{"formula": "Cu₂InBi₂Se₂O₄", "sg": "I4/mmm, no. 139", "case": "substitutional tin on the bismuth site, 1 of 8 replaced", "xc": "DFT-r2SCAN", "average DOS within approximately ±0.4 eV of the Fermi level [states/eV per atom]": 0.238}
{"formula": "Ti8CN3", "sg": "P-4m2", "case": "neutral N vacancy (site 2 of 2), 24-atom cell", "xc": "DFT-PBEsol", "average DOS within approximately ±0.4 eV of the Fermi level [states/eV per atom]": 0.701}
{"formula": "ScRu2P2", "sg": "I4/mmm", "xc": "r2SCAN+SOC", "average DOS within approximately ±0.4 eV of the Fermi level [states/eV per atom]": 0.361}
{"formula": "Sr₅InGe₂", "sg": "Fmmm, no. 69", "case": "substitutional aluminum on the indium site, 1 of 4 replaced", "xc": "DFT-HSE06", "average DOS within approximately ±0.4 eV of the Fermi level [states/eV per atom]": 0.600}
{"formula": "MgCoNi2C", "sg": "P4/mmm", "case": "neutral Mg-on-Co antisite, 30-atom cell", "xc": "DFT-r2SCAN", "average DOS within approximately ±0.4 eV of the Fermi level [states/eV per atom]": 0.586}
{"formula": "Y₂ScHf₃Ir₆", "sg": "Immm, no. 71", "xc": "DFT-HSE06", "average DOS within approximately ±0.4 eV of the Fermi level [states/eV per atom]": 0.381, "energy of mixing ΔE_mix (reference states: ScHfIr₂ and YHfIr₂, both in space group I4/mmm) [meV per atom]": 2.112}
{"formula": "VSi2", "sg": "I4/mmm", "case": "neutral H interstitial, 27-atom cell", "xc": "DFT (LDA)", "average DOS within approximately ±0.4 eV of the Fermi level [states/eV per atom]": 0.398}
{"formula": "CoNi13Ge2", "sg": "P-6m2", "xc": "DFT-HSE06", "remark": "doubtful: the run may have ended in a false, metastable or unconverged electronic or spin state", "average DOS within approximately ±0.4 eV of the Fermi level [states/eV per atom]": 0.261, "spin polarization near the Fermi level [%]": -18.48}
{"formula": "Sc₅SbBi₄", "sg": "Immm, no. 71", "case": "neutral copper at an interstitial site, 30 atoms per supercell", "xc": "DFT-r2SCAN", "average DOS within approximately ±0.4 eV of the Fermi level [states/eV per atom]": 0.217}
{"formula": "BaSrPdAg", "sg": "F-43m, no. 216", "xc": "DFT-r2SCAN", "average DOS within approximately ±0.4 eV of the Fermi level [states/eV per atom]": 0.517}
{"formula": "ScTaCr₄", "sg": "F-43m, no. 216", "case": "neutral chromium vacancy, 24 atoms per supercell", "xc": "DFT-r2SCAN", "average DOS within approximately ±0.4 eV of the Fermi level [states/eV per atom]": 0.880}
{"formula": "LaCu₄Al₈", "sg": "Immm, no. 71", "xc": "DFT-PBEsol", "average DOS within approximately ±0.4 eV of the Fermi level [states/eV per atom]": 0.298}
{"formula": "ZrCo₂Zn", "sg": "Fm-3m, no. 225", "case": "substitutional nickel on the cobalt site, 1 of 16 replaced", "xc": "DFT-PBEsol", "average DOS within approximately ±0.4 eV of the Fermi level [states/eV per atom]": 0.571}
{"formula": "SrLaGe₄", "sg": "I-4m2, no. 119", "case": "neutral strontium vacancy, 30 atoms per supercell", "xc": "DFT-r2SCAN", "average DOS within approximately ±0.4 eV of the Fermi level [states/eV per atom]": 0.305}
{"formula": "Sc2BiS", "sg": "R-3m", "case": "Se substituting for S, 1 in 7", "xc": "DFT-PBEsol", "average DOS within approximately ±0.4 eV of the Fermi level [states/eV per atom]": 0.568}
{"formula": "Hf₃NbS₈", "sg": "P-3m1, no. 164", "case": "substitutional arsenic on the sulfur site (site 3 of 4), 1 of 24 replaced", "xc": "rVV10", "average DOS within approximately ±0.4 eV of the Fermi level [states/eV per atom]": 0.361}